Task: estimate the HSE06 hybrid DFT result for interstitial vanadium (V, which isn't a vacancy) in diamond cubic Si (Fd-3m) (charge +1, spin 2, about D2d symmetry, nucleus: Si with 4 Si at 2.35 to 2.36 Å, 5.95 Å from the atom with the most spin, mean of 8 alike) (remark: the ground state is unsure; the isotropic part lacks core polarization).
Answer: ²⁹Si a_iso -2.66 MHz and A_dip(²⁹Si) (A∥ = A_iso + 2A_dip) -0.17 MHz